Simulation summary

SevenNet-0 (machine-learned potential) gives the (101) surface of CaCu8As4 in I4/m (3.6 Å film) a surface energy σ of 0.76 J/m2.
r2SCAN+D3(BJ) gives a (100)-oriented surface of vanadium(III) oxyfluoride (VOF) in P4₁2₁2, #92 (9.2 Å thick film) a surface energy σ of 1.33 J/m2.
DFT-PBEsol predicts that a (0001)-oriented surface of Al2 Pd3 Zn2 in R3̄m, #166 (13.6 Å thick film) has a surface energy σ of 1.28 J/m2.
DFT-HSE06 gives a (110)-oriented surface of Ca1 Na1 P1 in F4̄3m, #216 (14.2 Å thick film) a surface energy σ of 0.63 J/m2.
MEAM (force field) predicts that the (010) surface of Ag5Cu in Cm (5.6 Å film) has a surface energy σ of 0.93 J/m2.
DFT-HSE06 gives a (100)-oriented surface of C4 Mo1 Ti3 in I4/mmm, #139 (10.7 Å thick film) (remark: doubtful: it includes the strain energy of another functional's geometry) a surface energy σ of 1.60 J/m2.
DFT (LDA) gives a (112̄0)-oriented surface of cesium nickel bromide (CsNiBr₃) in P6₃/mmc, #194 (7.4 Å thick film) (remark: doubtful: it includes the strain energy of another functional's geometry) a surface energy σ of 0.21 J/m2.
DFT (LDA) gives a (100)-oriented surface of vanadium monoxide (VO) in P4/nmm, #129 (4.2 Å thick film) (remark: doubtful: it includes the strain energy of another functional's geometry) a surface energy σ of 1.67 J/m2.
DFT-HSE06 predicts that a (110)-oriented surface of Ga1 Hf1 Sc2 in P4/mmm, #123 (4.5 Å thick film) (remark: doubtful: it includes the strain energy of another functional's geometry) has a surface energy σ of 1.29 J/m2.
DFT (LDA) predicts that a (100)-oriented surface of Ca1 N1 Ni1 P1 in P4/nmm, #129 (7.2 Å thick film) (remark: doubtful: it includes the strain energy of another functional's geometry) has a surface energy σ of 1.55 J/m2.
DFT-PBEsol predicts that a (100)-oriented surface of Bi1 Ca1 I1 O2 in I4mm, #107 (4.0 Å thick film) has a surface energy σ of 0.48 J/m2.
TM gives a (010)-oriented surface of Cd3 Cs1 Li1 O4 in Cm, #8 (3.7 Å thick film) (remark: doubtful: it includes the strain energy of another functional's geometry) a surface energy σ of 0.62 J/m2.